Computed values

| compound | case | method | remark | harmonic wavenumber [cm-1] | harmonic wavenumber with D in place of H [cm-1] |
|---|---|---|---|---|---|
| α-cristobalite SiO2(101) slab bearing 4.9 single silanols (≡Si-OH) per square nanometer of surface | band of the torsion of OH bonded to Si (mixed with the Si-O stretch of OH bonded to Hf and Si; one mode per cell) at the reacting site after the step O-Hf(OMe)3* → O-HfH(OMe)2* + H2C=O (earlier: Hf(OMe)4 monomer binds at O-H and loses OMe as MeOH), cell covering 1.6 square nanometres | r2SCAN+rVV10 | such values missed their lab check in r2SCAN+rVV10; the product may have lower forms | 850 | 603 |